Calculated properties

| formula | symmetry | case | theory | remark | result |
|---|---|---|---|---|---|
| Rh | Fm-3m | free-standing 1.21 nm thick (110) film, 9 atomic layers, with 9.8 F atoms/nm² adsorbed in an ordered layer on the top face | PBEsol on rescaled r2SCAN geometries | not checked against measurements | surface binding energy per adsorbed F atom with respect to ½ F2 (negative if favourable, not ZPE-corrected) -2.63 eV |
| cubic diamond (carbon) | - | substitutional silicon atom complexed with a substitutional magnesium atom, charge +1, spin 1/2, about Cs symmetry, nucleus: C with 4 C at 1.48 to 1.57 Å, 1.48 Å from the atom with the most spin, mean of 2 alike | r2SCAN on HSE06 geometries | probably depends on the cell's size | ∫(ρ↑ − ρ↓) dV over the atom's Voronoi cell 0.010 electrons |
| polar orthorhombic HfO2(111) thin film (space group Pca2_1) with silver (111) top and bottom electrodes shorted together | - | 6 cation planes thick, fcc Ag strained to fit the film, abrupt single-domain model, polarization counted from cubic fluorite | r2SCAN+rVV10 | not checked against measurements; the electrode is strained by up to 7.0%; an electrode reconstructed | mid-film out-of-plane polarization as a fraction of the bulk value 82 % |
| SiH3SiHSiH3 adsorbed on the Si-terminated TaSi2(10-12) surface pre-covered by 15.7 F nm⁻² | - | 1.53 nm² cell | rev-vdW-DF2 | this method missed its lab check on clean surfaces; the surface itself rearranges; the layer rearranges into a lower form than its reference; an adsorbate has partly split; an adsorbed state may be short-lived; the search may have missed a lower arrangement of the layer; may include a further rebuilding of the surface | weakening of adsorption relative to the clean surface (positive if weaker) 1.42 eV |
| a Ga dangling bond (backed by three N) with Zn in place of the Ga near the interface of Si3N4 on the polar faces of GaN | - | 0.6 Å into the GaN from interface 1, the Ga face, (0001), of GaN against Si3N4 | HSE06 hybrid DFT | one site in one model; shallow levels aren't counted | stable charge from the valence band maximum to the conduction band minimum of GaN 0.00 e |
| C_i near the a-Al2O3/a-InGaZn4O7 interface | - | 1.8 Å into the amorphous InGaZn4O7 from interface 1, bonded to 3 O at charge +4, bonded to 1 O + 2 Zn at charge 0, Fermi level at the VBM of amorphous InGaZn4O7, against graphite | HISS | one site in one model; not converged with the cell's size; its depth differs with its charge; not checked against measurements | E_f (q = +4) -9.22 eV; E_f (q = +3) -5.46 eV; E_f (q = +2) -3.02 eV |
| GaP (F-43m) with Se on 6.25% of the P sites (1.5×10²¹ cm⁻³) | - | periodic array of neutral dopants, at the undoped r2SCAN lattice, no spin-orbit coupling | HSE06 on r2SCAN geometries | not checked against measurements; the sampled k-points may miss some valleys | EF relative to the CB edge (undoped host, equal number of excess electrons, jellium countercharge) 0.354 eV |
| unsaturated bond on a Ga atom bonded to three As atoms, close to the interface of Al2O3 on In0.5Ga0.5As(110) | - | 0.8 Å into the In0.5Ga0.5As from interface 2, the lower (110) face of In0.5Ga0.5As against Al2O3, total charge +1, reaction: Ga-H + H in a bond of the channel → bare Ga + H2 | r2SCAN + harmonic transition-state theory | one path at one site in one model; the bonds that change differ from those named; only H's modes are counted; no tunnelling; not checked against measurements | forward H/D kinetic isotope effect at 125 °C 2.9; forward H/D kinetic isotope effect at 400 °C 2.0; kinetic isotope effect on the reverse rate constant, kH/kD, at 125 °C 4.0; kinetic isotope effect on the reverse rate constant, kH/kD, at 400 °C 2.7 |
| amorphous In-Ga-Zn oxide (In:Ga:Zn = 2:3:1) | - | O atom (neighbours Ga at 1.84 Å (which has 4 O), Ga at 1.86 Å (4 O), Zn at 2.01 Å (5 O)), defect-free, quenched sample 3, 1 eV broadening, energy scale calibrated to ZnO's measured peak | LAK with a full core hole on r2SCAN geometries | such values missed their lab check; a learned potential made the glass | O K-edge absorption threshold (taken at a cross-section of 0.25 Mb) 532.43 eV; O K-edge XAS centroid (528–548 eV) 538.80 eV; photon energy of the 1st of 3 absorption maxima at the oxygen K edge 534.0 eV; hν at the 2nd of 3 O K-edge absorption maxima 537.4 eV; E_peak (O K-edge absorption, peak 3 of 3) 544.9 eV |
| OH-terminated 4H-SiC(0001), one OH per outermost Si atom | - | ordered monolayer of the aminosilane C15H35NSi (O-H* + R-SiMe2(NMe2) → O-SiMe2R* + HNMe2, R = undecyl) | BEEF-vdW on rev-vdW-DF2 geometries | this kind of calculation missed its lab check; on the hexagonally stacked one of this polytype's two terraces; at one density or more, the reference surface relaxed to a lower form | energetically most favorable coverage on a per-molecule basis (out of 2.04, 2.44 and 3.05) 2.04 molecules/nm² |
| Cu(hfac)(cod) adsorbed on Al-terminated θ-CuAl2(001) precovered with 21.9 Cu per nm² | - | 1.83 nm² cell, cod: 1,5-cyclooctadiene, hfac: hexafluoroacetylacetonate | rev-vdW-DF2 | the surface itself rearranges; the layer rearranges into a lower form than its reference; an adsorbed state may be short-lived; it may split as it lands; the layer is metastable | d_Cu–O of the adsorbed species 2.12 Å; longest C-F bond length in the adsorbate 1.37 Å |
| β-Si3N4(0001) with 6.0 NH2/nm² and 6.0 NH/nm² | - | band of the antisymmetric B-H stretch of BH2 bonded to B and N (2 modes per cell) at the reacting site after the step N-H* + B2H6 → N-B2H5* + H2, 1.5 nm² cell | rev-vdW-DF2 | the product may have lower forms | average length of the bonds undergoing the stretching vibration 1.207 Å |
| single interstitial In atom in a-HfO2 | - | charge +3, mean over cells | r2SCAN meta-GGA | not checked against measurements; a learned potential made the glass; a lower path may be missing | energy barrier to migrate 10 Å from the most stable site 3.75 eV |
| Si(001)/SiO2/HfO2 stack | - | O atom (bonded to 3 Hf at 2.04 to 2.16 Å; 2.2 Å from the defect's centre; 4.5 Å into the amorphous HfO2 from the SiO2/HfO2 interface nearest the channel's lower face) at an O vacancy (charge 0; 4.5 Å into the amorphous HfO2 from the SiO2/HfO2 interface nearest the channel's upper face) in a stack | r2SCAN ΔSCF on HSE06 geometries | atoms' shifts narrowly missed their lab check; one small model of the interface; without the defect, a final state kept from drawing electrons into an empty level; a final state kept from drawing electrons into an empty level | O 1s core-level shift relative to the same atom in the defect-free structure -0.10 eV |
| amorphous Al2O3 between TaN(001) electrodes with 4.8 more O per nm² | - | Al atom (bonded to 1 F at 1.71 Å and 3 O at 1.75 to 1.79 Å; bonded to the added F; 3.5 Å into the amorphous Al2O3 from the electrode's outer plane) at interstitial F (2.0 Å into the amorphous Al2O3 from the electrode's outer plane) in a stack | LAK ΔSCF on r2SCAN geometries | atoms' shifts narrowly missed their lab check; one small model of the interface; the stack has a lower, rebuilt form; the oxide's binding energies are probably too high | Al 2p core-electron binding energy (CEBE) from the Fermi level, with one-line calibration to experiment 76.12 eV |
| indium gallium oxide (amorphous, 3 In per 1 Ga) | - | O atom (bonded to 4 In at 2.13 to 2.31 Å), defect-free, quenched sample 7 | r2SCAN with semicore states | such values missed their lab check; a learned potential made the glass; the sign means little, as η is near 1 | ¹⁷O NMR quadrupolar coupling parameter C_Q -1.89 MHz |